1. Hf(NH3)Cp2Cl2 adsorbed on Hf/N-terminated HfN(100): rev-vdW-DF2 (remark: some starts fell apart, so it may be short-lived) C-H bond length of the adsorbed species 1.14 Å, longest hafnium-chlorine bond length in the adsorbate 2.58 Å, Hf-N bond length of the adsorbed species 2.33 Å